Computed values

K4Hf5O12 (P-3m1), at 300 K; r²SCAN; third- to second-order force ratio F3/F2 in percent at classical thermal displacements 14; four-phonon scattering as a percentage of all scattering of heat-carrying phonons 7; coherence contribution to lattice thermal conductivity in percent 13
La3AgO6 (#10); HSE06; electronic dielectric constant 4.73; refractive index 2.17; birefringence magnitude 0.352; normal-incidence reflectance below the band gap 0.137; electronic polarisability 20.5 Å³ per formula unit